Relaxed structures from a DFT study of Si on Ga's site at the perfect screw dislocation in GaP (F-43m)

They can include metastable forms and reference structures, such as a clean host or a free molecule. Learned potentials proposed many of the starting structures, and made any amorphous part.

The defect in the dipole's cell (Ga287P288Si, charge -1), relaxed in r2SCAN:
576
Lattice="20.4179 -18.8984 1.9269 19.8643 18.8984 -1.9277 0 0 15.4207" pbc="T T T"
Ga 28.946 9.837 -0.927
P 13.309 8.989 -0.717
P 26.703 9.107 -0.713
Ga 13.306 6.631 -0.648
Ga 15.536 9.787 -0.573
Ga 24.453 13.034 -0.565
P 17.798 5.886 -0.482
P 24.477 5.954 -0.54
Ga 20.02 6.695 -0.466
P 20.011 9.056 -0.505
Ga 22.235 9.864 -0.541
P 15.535 12.145 -0.536
P 22.227 12.225 -0.481
Ga 17.754 12.956 -0.45
Ga 17.826 3.529 -0.342
P 17.734 15.313 -0.303
Ga 19.942 16.135 -0.276
Ga 39.157 0.381 0.035
P 19.867 18.489 -0.012
Ga 5.566 0.46 0.104
Ga 28.748 0.57 0.128
Ga 13.577 -2.843 0.369
Ga 26.907 -2.726 0.432
P 5.476 2.807 0.374
Ga 34.584 3.456 0.429
P 32.36 2.615 0.581
Ga 7.7 3.56 0.609
Ga 11.351 -6.054 0.748
P 11.395 -3.734 0.665
P 7.701 5.93 0.709
P 29.226 -6.691 0.791
Ga 30.081 6.674 0.879
P 9.94 9.044 0.943
Ga 9.933 6.68 1.024
P 30.083 9.04 0.952
P 9.09 -6.699 1.08
Ga 31.46 -5.948 1.117
P 31.458 -3.59 1.15
Ga 27.831 3.659 1.241
P 27.827 5.993 1.18
Ga 12.178 9.8 1.166
P 12.237 2.681 1.293
P 14.439 5.86 1.323
Ga 25.591 9.884 1.253
P 25.592 12.251 1.319
Ga 16.665 6.658 1.422
Ga 23.365 6.727 1.4
P 16.658 9.018 1.373
P 23.361 9.089 1.372
Ga 18.882 9.825 1.422
Ga 14.403 12.94 1.375
P 4.557 -3.5 1.527
Ga 33.673 -2.815 1.518
Ga 6.768 -2.663 1.458
P 10.302 -0.552 1.504
P 25.619 2.806 1.499
Ga 14.453 3.497 1.467
P 21.142 5.918 1.471
P 18.872 12.184 1.473
Ga 21.092 12.994 1.469
P 18.95 2.74 1.621
Ga 21.165 3.557 1.606
P 21.06 15.352 1.624
Ga 12.44 0.356 1.844
Ga 25.563 0.439 1.767
P 33.529 -0.477 1.879
P 16.821 -0.436 1.949
P 23.394 -0.38 1.896
Ga 35.761 0.336 1.945
Ga 2.193 0.42 1.936
Ga 19.027 0.387 1.901
P 6.688 -0.324 2.011
P 19.223 -16.161 2.216
Ga 21.436 -15.34 2.226
P 21.34 -3.547 2.195
Ga 16.887 -2.793 2.188
Ga 23.558 -2.727 2.229
P 19.148 -6.718 2.348
Ga 21.371 -5.905 2.349
P 14.673 -3.608 2.316
P 35.717 2.689 2.313
Ga 4.359 3.589 2.313
P 21.413 -12.98 2.356
Ga 16.932 -12.258 2.403
Ga 23.635 -12.174 2.424
P 23.633 -9.812 2.448
Ga 19.155 -9.081 2.399
Ga 14.683 -5.968 2.446
P 14.704 -13.069 2.501
P 16.93 -9.892 2.45
P 25.859 -6.647 2.493
P 28.113 -3.512 2.45
Ga 10.197 -2.801 2.502
Ga 25.858 -9.004 2.573
Si 28.869 0.546 2.65
P 8.825 2.888 2.622
Ga 31.231 3.45 2.637
Ga 12.458 -9.117 2.661
P 12.461 -6.758 2.672
Ga 28.099 -5.87 2.656
P 31.207 5.831 2.736
Ga 8.745 0.567 2.898
Ga 28.953 9.843 2.931
Ga 30.333 -2.751 3.022
P 11.079 5.877 3.018
P 32.595 -6.743 3.078
Ga 7.966 -5.864 3.068
P 28.965 2.775 3.106
Ga 11.077 3.504 3.117
P 13.299 9.024 3.139
P 26.716 9.088 3.15
P 7.989 -3.486 3.226
Ga 13.307 6.658 3.209
Ga 26.718 6.722 3.159
P 24.489 5.942 3.318
P 20.007 9.05 3.348
Ga 15.53 9.805 3.282
Ga 22.231 9.857 3.314
P 15.521 12.164 3.319
Ga 24.449 13.026 3.283
P 34.806 -3.605 3.44
Ga 24.513 3.581 3.433
P 17.79 5.877 3.371
Ga 20.013 6.689 3.388
P 22.225 12.219 3.371
Ga 17.742 12.968 3.406
Ga 3.406 -2.724 3.512
P 15.589 2.702 3.453
P 22.295 2.774 3.548
Ga 17.812 3.516 3.513
Ga 37.015 -2.794 3.562
P 26.889 -0.28 3.618
P 17.713 15.327 3.553
Ga 19.925 16.142 3.582
P 3.265 -0.378 3.843
P 20.159 -0.407 3.845
P 36.946 -0.44 3.822
Ga 15.628 0.356 3.816
Ga 22.356 0.419 3.819
P 30.263 -0.61 3.88
P 13.381 -0.46 3.918
Ga 32.42 0.29 3.928
Ga 5.445 0.429 3.923
Ga 39.149 0.381 3.864
P 19.843 18.497 3.85
P 22.563 -16.123 4.13
P 18.012 -3.584 4.127
Ga 20.226 -2.763 4.097
Ga 18.074 -15.39 4.173
P 24.74 -3.468 4.205
Ga 13.525 -2.811 4.222
P 5.487 2.801 4.23
P 18.061 -13.024 4.31
Ga 20.285 -12.208 4.291
P 20.285 -9.843 4.328
P 22.514 -6.661 4.299
Ga 18.031 -5.945 4.27
Ga 26.99 -2.65 4.263
Ga 34.559 3.46 4.305
P 24.761 -12.95 4.357
Ga 15.809 -9.121 4.395
Ga 22.513 -9.028 4.361
P 15.81 -6.757 4.358
Ga 24.747 -5.841 4.38
Ga 13.579 -12.293 4.475
Ga 26.986 -12.156 4.524
P 13.585 -9.928 4.539
P 26.989 -9.798 4.524
P 11.279 -3.513 4.5
P 32.341 2.639 4.488
Ga 7.69 3.679 4.503
Ga 11.301 -5.91 4.596
P 7.686 6.01 4.576
Ga 29.225 -9.034 4.742
P 29.234 -6.674 4.65
Ga 30.083 6.644 4.736
P 30.081 9.018 4.8
P 9.942 9.064 4.797
P 9.083 -6.683 4.94
Ga 9.938 6.7 4.876
Ga 31.481 -5.947 4.979
P 31.483 -3.619 5.01
P 27.858 5.875 5.031
Ga 12.174 9.826 5.037
Ga 25.583 9.882 5.099
P 12.224 2.632 5.176
Ga 27.873 3.487 5.184
P 14.433 5.842 5.172
P 16.656 9.015 5.221
P 23.358 9.08 5.224
P 25.577 12.242 5.172
Ga 14.399 12.949 5.243
Ga 6.786 -2.699 5.285
Ga 14.445 3.473 5.329
P 21.14 5.916 5.322
Ga 16.66 6.652 5.274
Ga 23.364 6.717 5.252
Ga 18.881 9.825 5.274
P 18.875 12.186 5.321
Ga 21.096 12.998 5.319
P 4.562 -3.513 5.374
Ga 33.68 -2.811 5.376
P 25.628 2.797 5.372
Ga 8.715 0.525 5.515
P 18.951 2.739 5.468
Ga 21.168 3.557 5.453
P 21.07 15.359 5.469
Ga 25.793 0.458 5.633
P 16.821 -0.444 5.74
P 23.545 -0.362 5.741
Ga 19.018 0.383 5.716
P 33.668 -0.474 5.765
P 6.578 -0.372 5.796
Ga 35.84 0.338 5.795
Ga 2.185 0.422 5.819
Ga 12.349 0.319 5.912
Ga 16.879 -2.798 6.025
P 19.217 -16.161 6.064
Ga 21.431 -15.344 6.074
P 14.667 -3.617 6.137
P 21.363 -3.535 6.053
Ga 23.586 -2.713 6.083
P 21.417 -12.981 6.207
P 19.156 -6.712 6.207
Ga 21.381 -5.897 6.205
P 35.736 2.692 6.164
Ga 4.355 3.589 6.151
Ga 16.928 -12.254 6.262
Ga 23.64 -12.168 6.277
P 16.932 -9.887 6.31
P 23.639 -9.806 6.302
Ga 19.158 -9.076 6.256
P 25.873 -6.637 6.346
Ga 14.68 -5.977 6.285
P 28.137 -3.457 6.329
P 14.703 -13.064 6.37
Ga 25.869 -9.003 6.422
P 8.82 2.765 6.41
Ga 12.452 -9.126 6.482
P 12.453 -6.762 6.467
Ga 28.107 -5.825 6.506
Ga 10.196 -2.896 6.569
Ga 31.172 3.451 6.558
P 31.207 5.841 6.609
Ga 28.948 9.827 6.778
Ga 7.946 -5.879 6.932
Ga 30.383 -2.713 6.884
P 10.288 -0.57 6.908
P 30.508 -0.414 6.869
Ga 11.039 3.505 6.944
P 11.066 5.872 6.864
P 32.585 -6.712 6.966
Ga 26.717 6.719 6.97
P 13.308 8.997 6.98
P 26.71 9.08 6.981
P 7.949 -3.515 7.11
P 28.961 2.716 7.112
Ga 13.305 6.637 7.055
Ga 15.534 9.793 7.134
Ga 24.452 13.034 7.139
P 17.797 5.887 7.224
P 24.49 5.933 7.166
Ga 20.02 6.695 7.241
P 20.01 9.056 7.201
Ga 22.235 9.863 7.165
P 15.533 12.151 7.167
P 22.227 12.225 7.224
P 34.796 -3.597 7.315
P 15.615 2.707 7.309
Ga 24.51 3.571 7.31
Ga 17.751 12.96 7.258
Ga 37.005 -2.789 7.432
Ga 3.419 -2.715 7.358
P 22.287 2.772 7.397
Ga 17.826 3.529 7.362
P 17.731 15.318 7.4
Ga 19.94 16.138 7.431
Ga 22.357 0.415 7.623
P 3.346 -0.365 7.7
P 20.138 -0.402 7.675
P 26.766 -0.362 7.678
P 36.935 -0.436 7.716
Ga 15.789 0.364 7.661
Ga 39.134 0.383 7.737
P 19.864 18.493 7.686
P 13.639 -0.488 7.751
Ga 32.47 0.283 7.779
Ga 5.562 0.461 7.811
Ga 20.217 -2.757 7.941
P 22.557 -16.119 7.985
Ga 18.08 -15.382 8.026
P 17.999 -3.575 7.976
Ga 20.289 -12.209 8.142
Ga 18.024 -5.937 8.122
P 24.712 -3.51 8.072
Ga 13.576 -2.845 8.076
Ga 26.939 -2.687 8.147
P 5.474 2.808 8.082
P 18.068 -13.02 8.163
P 24.762 -12.947 8.213
P 20.286 -9.847 8.181
Ga 22.511 -9.037 8.215
P 15.8 -6.743 8.213
P 22.506 -6.676 8.155
Ga 24.733 -5.867 8.235
Ga 28.906 0.467 8.192
Ga 34.584 3.477 8.151
Ga 13.571 -12.268 8.336
Ga 15.803 -9.108 8.25
P 32.383 2.648 8.348
Ga 7.699 3.56 8.317
Ga 26.982 -12.137 8.407
P 13.572 -9.893 8.395
P 26.989 -9.78 8.392
P 11.394 -3.737 8.373
P 7.701 5.931 8.416
P 29.233 -6.653 8.506
Ga 11.35 -6.057 8.455
Ga 29.23 -9.022 8.599
Ga 30.083 6.678 8.588
P 9.941 9.044 8.648
Ga 9.933 6.678 8.731
P 30.084 9.046 8.661
P 9.09 -6.707 8.786
Ga 31.456 -5.88 8.863
P 31.435 -3.504 8.941
P 27.825 6.009 8.892
Ga 12.184 9.785 8.87
Ga 25.593 9.879 8.946
P 12.237 2.679 9
Ga 27.839 3.677 8.974
P 14.44 5.856 9.024
P 25.593 12.248 9.019
Ga 16.665 6.656 9.128
Ga 23.369 6.723 9.1
P 16.66 9.017 9.077
P 23.362 9.086 9.075
Ga 18.883 9.823 9.129
Ga 14.414 12.926 9.09
P 4.556 -3.5 9.233
Ga 6.767 -2.663 9.165
P 10.302 -0.553 9.213
P 25.631 2.797 9.236
Ga 14.453 3.495 9.171
P 21.144 5.916 9.174
P 18.875 12.183 9.178
Ga 21.094 12.994 9.176
Ga 33.671 -2.809 9.257
P 18.948 2.74 9.324
Ga 21.164 3.554 9.308
P 21.063 15.352 9.329
Ga 25.586 0.421 9.523
P 16.823 -0.435 9.649
P 23.402 -0.38 9.612
Ga 2.192 0.421 9.64
Ga 12.44 0.354 9.552
Ga 19.03 0.386 9.591
P 33.616 -0.465 9.669
P 6.686 -0.324 9.717
Ga 35.817 0.357 9.692
P 19.22 -16.158 9.92
Ga 21.433 -15.339 9.932
P 21.338 -3.547 9.903
Ga 16.887 -2.792 9.892
Ga 23.554 -2.726 9.934
P 14.674 -3.606 10.022
P 35.743 2.71 10.025
Ga 4.359 3.587 10.021
P 21.415 -12.977 10.063
Ga 16.938 -12.248 10.114
Ga 23.637 -12.17 10.132
Ga 19.158 -9.077 10.107
P 19.149 -6.715 10.056
Ga 21.371 -5.905 10.056
P 14.716 -13.051 10.216
P 16.935 -9.884 10.16
P 23.639 -9.806 10.158
P 25.87 -6.632 10.209
Ga 14.684 -5.966 10.154
P 28.13 -3.464 10.215
Ga 10.197 -2.802 10.21
Ga 25.865 -8.993 10.284
P 8.824 2.886 10.33
Ga 12.458 -9.112 10.369
P 12.462 -6.754 10.381
Ga 28.112 -5.841 10.377
Ga 31.227 3.511 10.364
P 31.221 5.88 10.458
Ga 8.743 0.565 10.606
Ga 28.952 9.854 10.636
Ga 28.82 0.614 10.689
P 11.08 5.87 10.725
P 32.611 -6.763 10.78
Ga 7.966 -5.865 10.773
Ga 11.077 3.5 10.825
P 13.308 9.002 10.842
P 7.988 -3.487 10.933
Ga 30.348 -2.772 10.925
P 28.961 2.938 10.886
Ga 13.312 6.642 10.915
Ga 26.703 6.756 10.857
P 26.709 9.113 10.855
P 24.482 5.952 11.026
Ga 15.536 9.791 10.992
Ga 22.233 9.857 11.018
P 15.535 12.149 11.028
Ga 24.451 13.023 10.989
Ga 24.498 3.589 11.141
P 17.79 5.876 11.079
Ga 20.015 6.687 11.094
P 20.008 9.049 11.055
P 22.226 12.218 11.077
Ga 17.754 12.959 11.116
P 34.829 -3.618 11.153
Ga 3.409 -2.724 11.219
P 15.588 2.703 11.16
Ga 17.811 3.515 11.219
Ga 37.035 -2.797 11.277
P 22.281 2.779 11.255
P 17.731 15.318 11.263
Ga 19.939 16.139 11.293
P 3.265 -0.378 11.549
P 20.133 -0.408 11.545
P 36.998 -0.441 11.548
P 26.773 -0.321 11.475
Ga 15.631 0.356 11.52
Ga 22.319 0.423 11.51
P 13.383 -0.459 11.626
Ga 5.445 0.427 11.631
Ga 39.188 0.384 11.582
P 19.864 18.494 11.569
Ga 32.578 0.351 11.672
P 22.563 -16.123 11.836
P 18.006 -3.582 11.834
Ga 20.216 -2.763 11.8
Ga 18.093 -15.379 11.884
P 24.692 -3.498 11.924
Ga 13.526 -2.809 11.931
P 5.485 2.798 11.939
P 18.07 -13.016 12.02
Ga 20.291 -12.206 12.001
P 20.284 -9.844 12.037
P 22.5 -6.673 12.009
Ga 18.031 -5.941 11.978
Ga 26.908 -2.66 11.99
P 30.418 -0.527 12
Ga 34.602 3.492 12.01
P 24.759 -12.953 12.066
Ga 15.815 -9.109 12.104
Ga 22.509 -9.035 12.07
P 15.811 -6.749 12.067
Ga 24.727 -5.861 12.092
Ga 13.592 -12.265 12.184
Ga 26.984 -12.163 12.233
P 13.593 -9.907 12.25
P 26.986 -9.806 12.234
P 11.28 -3.509 12.209
P 32.384 2.684 12.19
Ga 7.688 3.673 12.213
Ga 11.302 -5.905 12.305
P 7.684 6.003 12.286
P 29.234 -6.696 12.363
Ga 30.073 6.678 12.441
Ga 29.225 -9.055 12.451
P 9.944 9.044 12.506
P 30.08 9.045 12.513
P 9.083 -6.674 12.649
Ga 9.938 6.684 12.585
Ga 31.497 -6.044 12.694
Ga 12.187 9.776 12.746
P 31.539 -3.723 12.758
Ga 27.819 3.614 12.848
P 27.826 5.971 12.757
Ga 25.58 9.892 12.812
P 12.225 2.631 12.887
P 14.434 5.838 12.886
P 16.659 9.01 12.934
P 23.355 9.088 12.934
P 25.576 12.249 12.885
Ga 6.787 -2.699 12.994
Ga 14.447 3.47 13.041
P 21.136 5.92 13.032
Ga 16.662 6.647 12.985
Ga 23.358 6.727 12.958
Ga 18.885 9.82 12.985
P 18.88 12.181 13.034
Ga 14.413 12.922 12.952
Ga 21.101 12.995 13.031
P 4.564 -3.515 13.082
Ga 33.724 -2.849 13.093
P 25.604 2.815 13.082
Ga 8.715 0.524 13.225
P 18.943 2.741 13.179
Ga 21.158 3.56 13.162
P 21.075 15.356 13.183
Ga 25.635 0.459 13.338
Ga 19.007 0.385 13.424
P 33.773 -0.497 13.462
P 6.578 -0.372 13.506
P 16.813 -0.442 13.45
P 23.435 -0.366 13.461
Ga 2.2 0.42 13.534
Ga 35.928 0.353 13.522
Ga 12.353 0.319 13.623
Ga 16.878 -2.796 13.736
P 19.232 -16.159 13.775
Ga 21.442 -15.343 13.786
P 14.666 -3.613 13.848
P 21.336 -3.542 13.764
Ga 23.548 -2.716 13.793
P 21.419 -12.982 13.919
P 19.149 -6.713 13.917
Ga 21.371 -5.903 13.915
P 35.758 2.698 13.871
Ga 4.357 3.585 13.864
Ga 16.942 -12.243 13.972
Ga 23.64 -12.175 13.989
P 16.936 -9.88 14.021
P 23.632 -9.815 14.012
Ga 19.159 -9.074 13.966
Ga 14.682 -5.972 13.996
P 28.086 -3.521 14.032
P 14.718 -13.042 14.078
Ga 25.862 -9.023 14.134
P 25.854 -6.663 14.056
P 8.82 2.764 14.122
Ga 12.455 -9.113 14.193
P 12.454 -6.752 14.178
Ga 28.089 -5.883 14.221
Ga 31.189 3.493 14.224
Ga 10.197 -2.894 14.28
P 30.421 -0.574 14.306
P 31.204 5.866 14.308
Ga 7.946 -5.875 14.644
Ga 30.341 -2.913 14.568
P 10.29 -0.569 14.62
P 11.066 5.868 14.578
P 32.611 -6.775 14.67
P 28.944 2.801 14.728
Ga 11.039 3.503 14.657
Ga 26.697 6.756 14.7
P 7.949 -3.512 14.821
P 34.823 -3.621 15.028
P 15.614 2.708 15.025
Ga 24.487 3.596 15.005
Ga 37.028 -2.8 15.14
Ga 3.424 -2.718 15.071
P 22.273 2.779 15.11
P 26.653 -0.402 15.312
Ga 32.496 0.285 15.315
Ga 22.306 0.422 15.349
P 3.352 -0.368 15.416
P 20.104 -0.404 15.397
P 36.967 -0.449 15.439
Ga 15.79 0.366 15.378
P 13.64 -0.486 15.466
P 22.56 -16.122 15.699
Ga 18.102 -15.377 15.738
P 17.992 -3.577 15.69
Ga 20.207 -2.759 15.658
Ga 18.021 -5.938 15.835
P 24.682 -3.523 15.771
P 18.073 -13.018 15.874
P 24.76 -12.952 15.926
Ga 20.293 -12.209 15.855
P 20.283 -9.849 15.892
Ga 22.507 -9.042 15.926
P 15.798 -6.743 15.925
P 22.495 -6.683 15.865
Ga 24.721 -5.881 15.945
Ga 13.576 -12.259 16.041
Ga 15.804 -9.107 15.961
Ga 26.98 -12.147 16.118
P 13.572 -9.888 16.105
P 26.984 -9.794 16.103
Ga 29.228 -9.052 16.308
